Relaxed structures from a DFT study of these cases:
- Ge on Ga's site with added H near the interface of amorphous HfO2 on amorphous InGaZnO4
- Ge on Ga's site near the interface of amorphous HfO2 on amorphous InGaZnO4

They can include metastable forms and reference structures, such as a clean host or a free molecule. Learned potentials proposed many of the starting structures, and made any amorphous part.

A periodic cell (Ga19GeHHf40In20O160Zn20), relaxed in r2SCAN:
261
Lattice="11 0 0 0 11 0 0 0 26.3517" pbc="T T T"
O 7.899 1.069 0.063
O 6.054 8.403 0.104
In 1.729 9.32 0.228
O 4.366 5.713 0.439
O 5.205 0.084 0.467
Ga 0.851 4.333 0.713
O 3.437 8.27 0.672
In 9.586 2.115 0.921
O 10.37 5.591 0.865
Zn 5.252 2.021 1.006
O 0.209 7.957 1.121
O 7.633 9.774 1.53
Zn 6.978 7.487 1.581
O 7.182 5.414 1.675
In 4.854 9.557 1.816
In 1.895 1.03 1.908
In 9.699 9.548 1.864
O 0.755 10.283 1.851
O 0.733 2.816 1.968
O 1.833 5.349 1.99
Zn 7.285 0.595 2.071
O 3.664 2.143 2.194
Ga 8.996 5.491 2.212
In 3.635 6.593 2.214
O 8.779 7.436 2.306
O 6.623 2.402 2.395
Ga 0.65 6.763 2.472
O 9.284 0.806 2.637
O 9.221 3.642 2.633
O 5.363 7.73 2.783
O 3.215 10.434 2.833
Zn 2.959 3.771 2.873
Zn 6.207 4.201 2.889
O 1.989 7.812 3.13
O 5.849 10.84 3.384
O 4.524 4.854 3.461
O 10.458 5.909 3.628
Ga 1.631 9.603 3.572
Zn 4.246 0.933 3.712
In 0.101 3.827 3.787
Zn 8.157 2.443 3.882
O 10.335 9.254 3.928
O 1.233 0.594 4.094
O 7.662 5.93 4.548
In 9.114 7.564 4.515
In 10.197 0.338 4.59
O 1.997 3.953 4.562
In 5.785 7.129 4.747
Ga 6.84 10.336 4.816
O 3.664 6.763 4.926
O 7.283 8.608 4.975
O 10.152 2.591 5.149
O 6.782 3.214 5.092
O 8.164 0.641 5.192
O 3.745 1.72 5.395
O 2.067 9.399 5.437
In 3.65 4.749 5.545
Ga 7.262 4.767 5.929
In 2.028 0.599 6.085
Zn 5.436 2.115 6.086
Ga 2.986 7.951 6.104
O 5.973 0.044 6.303
O 5.63 5.563 6.327
O 9.907 7.466 6.47
O 10.965 10.721 6.492
O 4.749 8.409 6.689
Zn 0.379 8.764 6.724
Ga 10.602 2.986 6.899
Ga 7.748 0.916 7.051
O 0.092 4.705 7.275
O 8.334 4.806 7.429
O 1.813 7.364 7.372
Ga 4.901 10.077 7.438
Ga 9.768 6.003 7.536
O 0.993 1.902 7.557
O 3.282 4.445 7.569
O 9.175 2.108 7.749
Zn 5.573 6.932 7.724
O 3.187 10.71 7.691
O 6.464 2.145 7.75
O 8.472 10.494 7.953
Zn 1.717 5.541 8.057
In 10.372 0.322 8.46
O 7.21 7.214 8.683
O 0.637 9.458 8.758
In 7.805 3.334 8.999
O 5.779 10.266 9.024
Zn 1.994 2.319 9.099
Ga 4.21 4.49 9.245
In 7.653 9.131 9.238
Ga 2.36 10.019 9.206
O 4.513 6.423 9.257
O 10.382 6.464 9.264
Zn 5.503 1.366 9.389
O 3.904 2.645 9.541
Ga 0.006 8.149 9.918
O 6.085 4.421 9.958
O 3.621 8.892 9.993
O 2.411 5.333 10.077
O 2.011 0.477 10.196
O 9.93 0.883 10.381
O 7.098 1.866 10.435
O 9.383 8.781 10.426
In 6.368 6.493 10.528
Ga 3.173 7.049 10.523
O 8.984 3.942 10.63
Ga 9.625 5.664 10.774
O 1.314 2.774 10.9
Ge 4.903 9.743 10.944
O 4.742 0.474 10.983
O 1.459 7.823 11.017
O 6.378 8.739 11.026
Zn 0.502 0.576 11.441
In 3.264 1.817 11.514
In 8.186 0.422 11.599
Ga 1.706 4.405 11.63
O 8.199 6.454 11.606
Zn 6.822 3.245 11.8
O 0.009 5.203 11.901
O 4.577 6.715 11.88
O 3.5 3.891 12.122
In 9.887 3.193 12.45
In 8.75 8.601 12.502
O 0.42 9.944 12.529
O 4.351 9.466 12.672
Ga 4.49 5.174 12.878
Ga 1.106 8.292 12.904
O 8.093 2.125 12.974
O 6.432 0.227 13.117
O 10.902 1.55 13.138
O 6.227 4.508 13.147
H 5.627 10.683 13.097
O 10.452 7.476 13.324
O 2.786 1.056 13.375
O 2.065 6.69 13.427
Zn 5.565 8.174 13.425
O 1.218 3.918 13.593
Zn 7.83 5.873 13.661
O 7.33 7.734 13.759
Zn 10.35 10.733 13.884
O 9.42 4.625 13.977
Hf 0.252 5.724 14.116
Zn 3.254 10.298 14.122
Hf 1.465 2.118 14.46
Hf 7.223 1.136 14.744
O 4.288 5.559 14.697
O 1.893 8.869 14.695
O 8.896 0.017 15.143
O 5.553 2.366 15.2
O 4.736 8.275 15.241
Hf 3.005 7.166 15.26
O 0.63 0.312 15.459
Hf 5.694 4.34 15.451
O 7.367 5.319 15.636
O 8.374 2.497 15.799
O 1.674 5.69 15.826
O 2.844 2.622 15.901
O 0.095 2.791 15.921
O 10.232 6.084 15.884
O 6.041 10.927 15.913
O 3.308 10.741 16.048
Hf 9.176 4.356 16.186
Hf 9.934 1.199 16.484
Hf 4.451 1.286 16.61
Hf 1.307 9.786 16.704
Hf 5.809 9.073 16.781
O 7.489 8.088 16.939
O 2.399 7.911 17.122
O 10.802 8.308 17.131
O 5.411 4.406 17.38
Hf 0.602 6.462 17.431
Hf 1.733 3.386 17.497
O 10.867 4.386 17.629
O 10.442 10.663 17.74
O 5.052 7.461 17.901
O 8.292 4.699 17.954
O 5.837 1.553 18.084
Hf 9.034 8.8 18.135
Hf 6.735 6.173 18.181
O 9.335 2.013 18.262
O 3.457 2.333 18.305
O 2.215 10.339 18.354
O 5.068 9.985 18.53
O 7.943 10.449 18.535
O 2.098 5.186 18.554
O 1.01 2.057 18.725
Hf 3.519 8.556 19.023
Hf 5.218 3.282 19.178
O 8.117 7.251 19.222
Hf 9.813 3.8 19.28
O 10.578 6.187 19.302
Hf 9.673 0.456 19.609
Hf 2.541 0.895 19.721
O 5.822 5.375 19.734
O 1.65 7.821 19.689
Hf 6.303 0.303 19.751
O 9.988 9.061 19.939
O 6.834 2.568 20.196
O 4.551 1.311 20.405
Hf 1.368 5.808 20.368
O 8.611 4.803 20.508
O 0.512 0.224 20.618
O 2.977 9.972 20.623
O 9.68 2.237 20.732
O 0.386 4.09 20.731
O 4.251 7.649 20.659
O 4.154 3.87 20.802
O 8.11 0.199 20.905
Hf 9.251 6.686 20.911
Hf 0.777 9.176 21.048
O 2.259 2.049 21.418
O 5.985 9.951 21.448
Hf 4.665 5.764 21.597
O 0.141 7.059 21.746
Hf 7.555 3.586 21.766
Hf 0.355 2.277 21.872
O 7.928 7.843 21.872
O 2.539 5.966 21.977
Hf 4.128 2.368 22.332
O 6.5 5.233 22.293
Hf 4.175 9.254 22.258
Hf 7.898 9.801 22.378
O 2.075 8.715 22.604
O 10.085 9.574 22.557
O 4.027 0.251 22.849
O 8.932 5.606 22.846
O 6.173 2.461 22.899
O 5.08 7.41 23.09
O 8.763 2.869 23.238
O 4.141 4.316 23.219
O 0.594 0.836 23.444
Hf 1.523 6.986 23.446
O 0.423 3.422 23.527
Hf 7.242 6.743 23.568
O 8.518 0.13 24.004
O 7.244 8.79 24.106
O 3.267 2.143 24.312
Hf 9.692 4.424 24.342
Hf 10.399 10.425 24.368
O 3.961 9.285 24.514
O 6.127 0.327 24.57
Hf 7.345 1.991 24.563
O 0.084 6.034 24.584
O 2.936 6.358 24.704
Hf 4.131 0.259 24.875
O 5.882 5.861 24.888
O 0.61 8.637 24.881
Hf 1.201 2.067 24.995
Hf 3.983 4.352 25.184
O 8.483 6.389 25.245
Hf 4.568 7.428 25.316
O 8.2 3.644 25.549
O 5.549 3.085 25.759
Hf 7.265 10.03 25.789
O 10.816 0.788 25.922
O 10.717 3.324 25.92
Hf 10.152 7.283 25.859
O 9.299 9.261 25.899
O 2.237 3.699 26.009
O 2.391 0.389 26.117
Zn 6.805 4.809 26.239

A periodic cell (Ga19GeHHf40In20O160Zn20), relaxed in r2SCAN:
261
Lattice="11 0 0 0 11 0 0 0 26.3517" pbc="T T T"
O 7.91 1.066 0.049
O 6.06 8.411 0.107
In 1.731 9.326 0.231
O 4.367 5.723 0.443
O 5.2 0.101 0.473
Ga 0.864 4.335 0.726
O 3.44 8.274 0.678
In 9.586 2.13 0.91
O 10.386 5.603 0.88
Zn 5.231 2.043 1.002
O 0.217 7.969 1.121
O 7.648 9.789 1.524
Zn 6.983 7.492 1.585
O 7.194 5.424 1.68
In 4.855 9.566 1.812
In 1.897 1.044 1.902
In 9.707 9.553 1.858
O 0.751 10.302 1.853
Zn 7.266 0.61 2.032
O 0.74 2.832 1.989
O 1.843 5.356 2.003
O 3.66 2.158 2.208
Ga 9.007 5.515 2.229
In 3.646 6.6 2.225
O 8.789 7.458 2.307
O 6.63 2.43 2.355
Ga 0.661 6.773 2.472
O 9.263 0.866 2.656
O 9.242 3.671 2.658
O 5.371 7.749 2.792
O 3.214 10.439 2.832
Zn 2.964 3.78 2.914
Zn 6.213 4.222 2.913
O 1.993 7.827 3.139
O 5.858 10.867 3.375
O 4.524 4.873 3.475
O 10.468 5.937 3.643
Ga 1.628 9.619 3.583
Zn 4.231 0.926 3.715
Zn 8.15 2.445 3.821
In 0.114 3.852 3.816
O 10.34 9.3 3.925
O 1.252 0.616 4.103
O 7.67 6.001 4.544
In 9.133 7.609 4.519
In 10.215 0.39 4.587
O 2.011 3.998 4.605
In 5.799 7.192 4.768
Ga 6.862 10.393 4.811
O 3.681 6.789 4.949
O 6.801 3.299 5.009
O 7.306 8.666 4.987
O 8.189 0.694 5.216
O 10.258 2.62 5.234
O 3.747 1.742 5.391
O 2.07 9.422 5.448
In 3.674 4.78 5.582
Ga 7.288 4.824 5.911
Zn 5.469 2.174 5.985
In 2.022 0.653 6.109
Ga 2.996 7.983 6.114
O 5.968 0.119 6.267
O 5.65 5.603 6.336
O 9.946 7.513 6.464
O 10.977 10.738 6.483
O 4.763 8.46 6.686
Zn 0.418 8.787 6.761
Ga 10.671 3.036 6.992
Ga 7.771 0.995 7.066
O 0.123 4.76 7.406
O 8.36 4.902 7.408
O 1.847 7.39 7.405
Ga 4.868 10.152 7.388
O 3.328 4.419 7.621
Ga 9.81 6.082 7.568
O 1.035 1.907 7.687
O 6.491 2.283 7.651
Zn 5.521 6.954 7.749
O 3.142 10.724 7.705
O 9.198 2.162 7.784
Zn 1.789 5.565 8.107
O 8.45 10.595 8.063
In 10.415 0.375 8.408
O 7.146 7.302 8.723
O 0.625 9.531 8.833
O 5.739 10.492 8.947
In 7.769 3.473 8.977
Zn 5.487 1.424 9.208
Ga 4.22 4.477 9.306
O 4.483 6.444 9.279
O 10.315 6.676 9.297
In 7.497 9.225 9.264
Ga 2.385 10.027 9.264
Zn 2.007 2.217 9.36
O 3.97 2.565 9.697
O 6.068 4.462 9.95
O 3.627 8.892 10.033
O 2.462 5.3 10.146
Ga 10.902 8.336 10.058
O 7.052 1.888 10.292
O 2.243 0.463 10.373
O 10.184 0.794 10.388
O 9.153 3.933 10.448
In 6.333 6.53 10.556
Ga 3.155 7.082 10.561
O 9.231 8.976 10.576
Ga 9.706 5.646 10.724
O 1.004 2.814 10.916
O 1.404 7.867 11.064
O 6.269 8.869 11.057
Ge 4.746 9.948 11.124
In 8.402 0.681 11.281
O 8.229 6.393 11.543
Zn 0.756 0.579 11.597
Ga 1.752 4.297 11.649
In 3.929 1.581 11.796
O 0.068 5.251 11.902
O 4.567 6.652 11.912
Zn 6.661 3.003 11.964
O 3.517 3.744 12.163
In 10.078 3.194 12.299
H 6.963 9.896 12.265
O 0.176 9.839 12.493
In 8.755 8.309 12.557
O 7.726 10.312 12.734
O 5.765 1.422 12.836
O 8.283 2.117 12.801
O 4.195 9.333 12.765
Ga 4.467 5.092 12.892
Ga 1.083 8.28 12.959
O 10.896 1.476 13.151
O 6.211 4.467 13.183
O 2.671 0.939 13.328
O 2.041 6.661 13.449
O 10.441 7.434 13.421
Zn 5.473 8.072 13.431
O 1.205 3.855 13.587
Zn 7.796 5.701 13.642
O 7.236 7.56 13.714
O 9.433 4.556 13.927
Zn 10.337 10.71 13.932
Hf 0.246 5.651 14.126
Zn 3.303 10.26 14.21
Hf 7.089 1.129 14.453
Hf 1.422 2.048 14.47
O 4.251 5.505 14.706
O 1.838 8.841 14.71
O 8.807 10.999 15.038
O 5.516 2.353 15.294
Hf 2.975 7.12 15.27
O 4.713 8.205 15.279
O 0.576 0.274 15.48
Hf 5.679 4.309 15.478
O 7.365 5.267 15.644
O 8.218 2.429 15.654
O 5.993 10.868 15.699
O 1.656 5.629 15.832
O 2.785 2.537 15.919
O 10.955 2.737 15.859
O 10.199 5.991 15.886
Hf 9.149 4.249 16.148
O 3.269 10.69 16.095
Hf 9.792 1.138 16.41
Hf 4.453 1.23 16.626
Hf 1.261 9.746 16.718
Hf 5.807 9.069 16.756
O 7.479 8.064 16.912
O 2.369 7.867 17.128
O 10.769 8.252 17.119
O 5.39 4.421 17.407
Hf 0.564 6.401 17.42
Hf 1.72 3.337 17.515
O 10.865 4.32 17.619
O 10.371 10.621 17.695
O 8.287 4.645 17.938
O 5.066 7.465 17.92
O 5.843 1.531 18.076
Hf 9.01 8.769 18.119
O 9.286 1.989 18.204
Hf 6.725 6.146 18.171
O 3.45 2.306 18.315
O 2.15 10.293 18.38
O 5.027 10.012 18.466
O 7.898 10.414 18.509
O 2.085 5.14 18.555
O 0.991 2.011 18.738
Hf 3.509 8.537 19.012
Hf 5.211 3.264 19.179
O 8.116 7.22 19.209
Hf 9.784 3.767 19.254
O 10.571 6.15 19.293
Hf 9.675 0.432 19.57
Hf 6.303 0.291 19.742
Hf 2.535 0.864 19.725
O 5.831 5.358 19.745
O 1.654 7.791 19.699
O 9.982 9.052 19.92
O 6.829 2.548 20.193
O 4.55 1.298 20.405
Hf 1.361 5.777 20.363
O 8.605 4.782 20.504
O 0.5 0.202 20.619
O 2.989 9.956 20.616
O 9.678 2.204 20.691
O 0.369 4.066 20.731
O 4.252 7.639 20.656
O 4.149 3.859 20.801
O 8.118 0.172 20.876
Hf 9.245 6.661 20.904
Hf 0.77 9.152 21.034
O 2.251 2.028 21.413
O 5.986 9.938 21.433
Hf 4.662 5.757 21.593
O 0.134 7.042 21.738
Hf 7.537 3.582 21.76
Hf 0.342 2.256 21.851
O 7.926 7.828 21.861
O 2.534 5.95 21.972
Hf 4.12 2.356 22.329
O 6.494 5.226 22.302
Hf 4.177 9.243 22.253
Hf 7.906 9.787 22.361
O 2.073 8.704 22.594
O 10.082 9.555 22.553
O 4.031 0.24 22.847
O 8.929 5.599 22.843
O 6.165 2.45 22.897
O 5.08 7.404 23.09
O 8.758 2.863 23.218
O 4.138 4.308 23.22
O 0.596 0.825 23.44
Hf 1.525 6.977 23.438
O 0.413 3.404 23.517
Hf 7.242 6.738 23.568
O 8.52 0.123 23.989
O 7.248 8.785 24.096
O 3.262 2.132 24.307
Hf 9.697 4.416 24.327
Hf 10.403 10.418 24.358
O 3.958 9.28 24.516
O 6.128 0.319 24.572
Hf 7.346 1.983 24.553
O 0.086 6.027 24.579
O 2.939 6.357 24.7
Hf 4.132 0.254 24.874
O 5.886 5.862 24.896
O 0.616 8.633 24.88
Hf 1.2 2.068 24.986
Hf 3.986 4.357 25.183
O 8.489 6.388 25.245
Hf 4.568 7.427 25.322
O 8.209 3.635 25.541
O 5.552 3.091 25.752
Hf 7.277 10.024 25.778
O 10.812 0.794 25.915
O 10.727 3.336 25.925
Hf 10.161 7.278 25.857
O 9.305 9.256 25.891
O 2.243 3.695 26.011
O 2.391 0.389 26.119
Zn 6.819 4.805 26.244

A periodic cell (Ga19GeHHf40In20O160Zn20, charge +2), relaxed in r2SCAN:
261
Lattice="11 0 0 0 11 0 0 0 26.3517" pbc="T T T"
O 7.887 1.049 0.033
O 6.062 8.42 0.065
In 1.714 9.349 0.212
O 4.374 5.735 0.429
O 5.176 0.112 0.463
Ga 0.878 4.36 0.709
O 3.43 8.299 0.658
In 9.536 2.179 0.874
O 10.392 5.632 0.877
Zn 5.218 2.048 0.979
O 0.201 8 1.102
O 7.628 9.79 1.511
O 7.189 5.463 1.646
Zn 6.981 7.536 1.567
In 4.83 9.593 1.811
In 9.693 9.584 1.84
O 0.738 10.326 1.838
In 1.887 1.068 1.903
Zn 7.253 0.615 2.034
O 0.753 2.865 1.979
O 1.841 5.385 1.989
O 3.659 2.182 2.2
Ga 8.997 5.536 2.212
In 3.623 6.634 2.186
O 6.608 2.45 2.349
O 8.782 7.478 2.301
Ga 0.638 6.793 2.451
O 9.233 0.892 2.633
O 9.222 3.691 2.623
Zn 6.155 4.255 2.787
O 5.356 7.77 2.761
O 3.195 10.468 2.836
Zn 2.945 3.806 2.889
O 1.973 7.846 3.124
O 5.849 10.882 3.386
O 4.516 4.913 3.462
O 10.455 5.956 3.635
Ga 1.601 9.636 3.559
Zn 4.234 0.961 3.702
Zn 8.114 2.493 3.804
In 0.098 3.873 3.777
O 10.322 9.318 3.916
O 1.211 0.642 4.085
O 7.655 5.994 4.521
In 9.109 7.623 4.497
In 10.173 0.41 4.558
O 1.993 4.006 4.59
In 5.783 7.176 4.719
Ga 6.83 10.385 4.829
O 3.668 6.833 4.955
O 7.27 8.655 4.999
O 6.805 3.245 5.086
O 8.162 0.676 5.225
O 10.191 2.658 5.183
O 3.73 1.734 5.396
O 2.038 9.449 5.436
In 3.648 4.815 5.543
Ga 7.258 4.823 5.88
Zn 5.42 2.185 6.04
In 1.999 0.652 6.064
Ga 2.982 8.027 6.116
O 5.965 0.103 6.325
O 5.63 5.611 6.325
O 9.901 7.544 6.467
O 10.937 10.764 6.474
O 4.723 8.493 6.733
Zn 0.376 8.823 6.705
Ga 10.615 3.079 6.92
Ga 7.713 1.019 7.048
O 0.068 4.784 7.419
O 8.312 4.937 7.407
O 1.813 7.47 7.418
Ga 4.843 10.175 7.44
O 0.971 1.94 7.605
O 3.271 4.501 7.583
Ga 9.761 6.113 7.558
O 6.421 2.253 7.719
Zn 5.524 6.976 7.713
O 3.111 10.761 7.711
O 9.161 2.208 7.759
Zn 1.737 5.635 8.05
O 8.406 10.664 8.101
In 10.377 0.415 8.388
O 7.13 7.316 8.732
O 0.562 9.553 8.827
In 7.753 3.486 8.901
O 5.657 10.418 9.063
Zn 1.98 2.329 9.152
Ga 4.18 4.556 9.249
In 7.516 9.235 9.233
Ga 2.323 10.041 9.226
O 4.465 6.5 9.263
O 10.237 6.661 9.322
Zn 5.446 1.423 9.387
O 3.897 2.687 9.588
O 6.061 4.516 9.962
Ga 10.867 8.323 10.022
O 2.389 5.394 10.103
O 3.592 8.976 10.097
O 2.106 0.466 10.317
O 7.072 2.001 10.308
O 10.109 0.919 10.37
Ga 3.127 7.117 10.549
In 6.301 6.594 10.563
O 9.225 9.024 10.572
O 8.923 3.946 10.654
Ga 9.604 5.659 10.759
O 1.31 2.794 10.934
O 1.376 7.911 11.052
O 6.351 8.909 11.086
Ge 4.824 9.851 11.095
O 4.941 0.595 11.269
In 8.348 0.766 11.306
Zn 0.607 0.514 11.56
In 3.301 1.876 11.577
Ga 1.694 4.443 11.626
O 8.179 6.471 11.585
Zn 6.83 3.427 11.692
O 10.986 5.218 11.892
O 4.541 6.77 11.877
O 3.457 3.934 12.187
H 6.955 9.95 12.349
In 9.944 3.242 12.479
O 0.071 9.816 12.52
In 8.805 8.378 12.554
O 4.33 9.454 12.779
O 7.682 10.434 12.803
O 7.943 2.13 12.9
Ga 4.456 5.245 12.89
Ga 1.071 8.269 12.949
O 10.775 1.483 13.129
O 6.195 4.565 13.117
O 2.6 0.983 13.318
O 2.046 6.641 13.418
O 10.447 7.417 13.433
O 1.107 3.844 13.585
Zn 5.567 8.261 13.641
Zn 7.766 5.812 13.739
O 7.319 7.691 13.78
O 9.383 4.598 13.985
Zn 10.366 10.702 14.009
Hf 0.263 5.671 14.174
Zn 3.297 10.323 14.178
Hf 1.393 2.074 14.508
Hf 7.259 1.075 14.624
O 1.88 8.868 14.639
O 4.293 5.568 14.717
O 5.524 2.283 15.065
O 8.851 10.936 15.168
Hf 3.022 7.176 15.264
Hf 5.651 4.259 15.428
O 4.736 8.278 15.384
O 0.571 0.295 15.505
O 7.344 5.192 15.646
O 5.982 10.85 15.694
O 8.254 2.373 15.764
O 1.67 5.682 15.817
O 2.792 2.612 15.876
O 10.93 2.76 15.863
O 10.209 5.982 15.926
O 3.194 10.776 16.059
Hf 9.179 4.26 16.198
Hf 9.841 1.146 16.513
Hf 4.465 1.228 16.565
Hf 1.28 9.731 16.716
O 7.539 7.824 16.878
Hf 5.991 9.107 16.936
O 2.403 7.884 17.107
O 10.795 8.24 17.095
O 5.366 4.342 17.344
Hf 1.753 3.328 17.545
Hf 0.606 6.407 17.453
O 10.89 4.303 17.652
O 10.291 10.578 17.724
O 5.866 1.532 18
O 8.305 4.608 17.959
O 5.151 7.514 17.986
Hf 6.774 6.112 18.138
Hf 8.996 8.68 18.101
O 7.518 10.085 18.224
O 9.286 1.939 18.281
O 3.454 2.269 18.282
O 4.883 10.08 18.446
O 2.085 10.265 18.386
O 2.119 5.133 18.553
O 0.975 1.94 18.686
Hf 3.53 8.521 19.011
Hf 5.225 3.247 19.166
O 8.133 7.169 19.235
Hf 9.816 3.724 19.298
O 10.585 6.149 19.301
Hf 9.856 0.396 19.629
Hf 6.289 0.271 19.666
Hf 2.583 0.825 19.715
O 5.843 5.302 19.705
O 1.664 7.759 19.66
O 10.007 9.1 19.871
O 6.844 2.513 20.166
O 4.575 1.287 20.366
Hf 1.383 5.768 20.374
O 8.645 4.736 20.533
O 8.151 0.052 20.643
O 3.013 9.926 20.597
O 0.601 0.181 20.661
O 0.407 4.045 20.706
O 4.263 7.617 20.653
O 9.743 2.151 20.75
O 4.161 3.847 20.786
Hf 9.257 6.627 20.936
Hf 0.806 9.112 21.027
O 2.288 2.031 21.365
O 6 9.964 21.404
Hf 4.671 5.743 21.579
Hf 7.496 3.572 21.748
O 0.156 7.05 21.726
O 7.937 7.84 21.831
Hf 0.405 2.26 21.885
O 2.542 5.943 21.979
Hf 4.129 2.352 22.324
O 6.511 5.244 22.278
Hf 4.199 9.24 22.252
Hf 7.917 9.795 22.305
O 10.094 9.589 22.506
O 2.096 8.693 22.579
O 4.031 0.238 22.826
O 6.156 2.43 22.876
O 8.952 5.653 22.852
O 5.098 7.416 23.083
O 8.709 2.925 23.232
O 4.157 4.307 23.204
O 0.628 0.835 23.445
O 0.413 3.423 23.52
Hf 1.534 6.979 23.451
Hf 7.245 6.764 23.557
O 8.516 0.16 23.921
O 7.279 8.808 24.052
O 3.265 2.136 24.288
Hf 9.698 4.427 24.338
Hf 10.388 10.444 24.333
O 3.953 9.282 24.499
O 6.117 0.321 24.561
Hf 7.321 1.995 24.563
O 0.087 6.039 24.58
O 2.947 6.351 24.692
Hf 4.121 0.256 24.86
O 5.888 5.861 24.871
O 0.608 8.648 24.854
Hf 1.207 2.074 25.007
Hf 4.005 4.363 25.172
O 8.479 6.374 25.251
Hf 4.57 7.434 25.311
O 8.252 3.604 25.605
O 5.574 3.087 25.722
Hf 10.152 7.299 25.844
Hf 7.268 10.029 25.757
O 10.781 0.817 25.893
O 10.749 3.361 25.919
O 9.294 9.277 25.862
O 2.267 3.701 26.01
O 2.376 0.412 26.107
Zn 6.872 4.848 26.201
